DFT results

r2SCAN gives NaCaYF6 (P3) a volume of 12.1 A^3/atom.